Task: estimate the GGA-PBEsol result for the (010) surface plane of orthorhombic PtSi (5.4 Å thick film).
Answer: mean distance to the nearest neighbour 2.377 Å, distance between the film's outermost nuclei 3.502 Å and shortest distance between two atoms 2.360 Å

Q: What does GGA-PBEsol give for a neutral Al vacancy in In2GaAlO6 in R3 (40-atom cell)?
A: The mean outward shift of the defect site's first shell of neighbours is 0.217 Å and the largest shift of a host atom is 0.257 Å.